DFT results

1. InCaNH2 (space group P-6m2): PBE0 calculated band gap 2.25 eV